First-principles data

mBJ run on Li₄RbCsSb₂ (Pmm2) finished: me* = 0.34 m_e